{"formula": "ordered Cd0.2Hg0.8Se", "sg": "I-4", "case": "(001) biaxial strain, ε = -1.5%", "xc": "DFT-PBEsol", "energy relative to the unstrained cell [meV/atom]": 1.631, "mean in-plane stress, positive in tension [GPa]": -0.599}
{"formula": "V2CoNiSi2", "sg": "P-4m2", "case": "-0.5% biaxial strain in the (001) plane", "xc": "AM05", "density of states within about 0.2 eV of the Fermi level [states/eV per atom]": 1.069, "largest spin moment on one atom [μB]": 0.000}
{"formula": "ordered ZnSi0.25Ge0.75O3", "sg": "Cm", "case": "(010) biaxial strain, ε = +2%", "xc": "DFT-HSE06", "calculated smallest direct gap [eV]": 4.824, "energy relative to the unstrained cell [meV/atom]": 1.160, "mean in-plane stress, positive in tension [GPa]": 0.947}
{"formula": "In3Al3P2As4", "sg": "P3m1", "xc": "DFT-HSE06", "calculated band gap [eV]": 1.35}
{"formula": "Sr2GeO4", "sg": "I4/mmm", "xc": "BEEF-vdW", "energy of formation [eV per atom]": -2.49}
{"formula": "RuNb3C2N2", "sg": "P3m1", "xc": "DFT-HSE06", "volume [Å³ per atom]": 10.7}
{"formula": "Co2RhNi2Al5", "sg": "P4mm", "xc": "mBEEF", "remark": "doubtful", "net moment [μB per atom]": 0.15}
{"formula": "NaMg4PAs2", "sg": "P4/mmm", "xc": "DFT-r2SCAN", "mean electron mass [electron masses]": 0.40}